DFT results

r²SCAN+rVV10 run on BaAu₂SnS₄ in I222 finished: minimum gold–sulfur bond distance d_min = 2.33 Å, minimum tin–sulfur bond distance d_min = 2.43 Å, minimum barium–sulfur bond distance d_min = 3.27 Å
r²SCAN+U run on RbCe(CO₃)₂ in C2/c finished: minimum carbon–oxygen bond distance d_min = 1.27 Å, minimum cerium–oxygen bond distance d_min = 2.41 Å, minimum rubidium–oxygen bond distance d_min = 2.92 Å
r²SCAN run on Ta₄WRh in P4/mmm finished: minimum tantalum–rhodium bond distance d_min = 2.77 Å, minimum tantalum–tungsten bond distance d_min = 2.78 Å
r²SCAN run on Y₂NiC₄ in Ibam finished: d_NN(C–C) = 1.34 Å, minimum nickel–carbon bond distance d_min = 1.97 Å, minimum yttrium–carbon bond distance d_min = 2.39 Å
r²SCAN run on MgHfZr₂ in R3̄m finished: minimum hafnium–zirconium bond distance d_min = 3.13 Å, d_NN(Mg–Mg) = 3.19 Å
r²SCAN run on NbFeNi4 in F-43m finished: d_NN(Ni–Ni) = 2.32 Å, minimum iron–nickel bond distance d_min = 2.73 Å, minimum niobium–nickel bond distance d_min = 2.73 Å
r²SCAN+rVV10 run on C₆H₁₄Cl₂FeNO₅ in P1̄ finished: minimum hydrogen–oxygen bond distance d_min = 0.97 Å, minimum nitrogen–hydrogen bond distance d_min = 1.05 Å, minimum hydrogen–carbon bond distance d_min = 1.09 Å, minimum carbon–oxygen bond distance d_min = 1.25 Å, minimum iron–oxygen bond distance d_min = 2.04 Å, minimum iron–chlorine bond distance d_min = 2.24 Å
r²SCAN run on Sc₂Rh₅GaB₂ in P4/mbm finished: minimum rhodium–boron bond distance d_min = 2.18 Å, minimum rhodium–gallium bond distance d_min = 2.60 Å, minimum scandium–boron bond distance d_min = 2.63 Å
r²SCAN run on CaMgGa₂Al₂ in P3̄m1 finished: minimum gallium–aluminum bond distance d_min = 2.60 Å, minimum magnesium–aluminum bond distance d_min = 2.95 Å, minimum calcium–gallium bond distance d_min = 3.21 Å
r²SCAN run on Sc3MgC in P63/mmc finished: minimum scandium–carbon bond distance d_min = 2.24 Å, minimum scandium–magnesium bond distance d_min = 3.27 Å
r²SCAN run on Ca₄Ir₈As₇ in P2₁/m finished: minimum iridium–arsenic bond distance d_min = 2.36 Å, minimum calcium–arsenic bond distance d_min = 2.88 Å
r²SCAN run on Zr₂Pd₉Te in P4/mmm finished: minimum zirconium–palladium bond distance d_min = 2.77 Å, d_NN(Pd–Pd) = 2.80 Å, minimum palladium–tellurium bond distance d_min = 2.83 Å
r²SCAN run on ZrCu₂As₂ in P3̄m1 finished: minimum copper–arsenic bond distance d_min = 2.39 Å, minimum zirconium–arsenic bond distance d_min = 2.77 Å
r²SCAN run on SrNiSi₃ in I4mm finished: minimum nickel–silicon bond distance d_min = 2.33 Å, minimum strontium–silicon bond distance d_min = 3.10 Å
r²SCAN run on LaRhAu₂ in I4/mmm finished: d_NN(Au–Au) = 2.85 Å, minimum lanthanum–rhodium bond distance d_min = 2.85 Å
r²SCAN run on Hf₂GeAs₃ in P4̄m2 finished: minimum germanium–arsenic bond distance d_min = 2.61 Å, minimum hafnium–arsenic bond distance d_min = 2.78 Å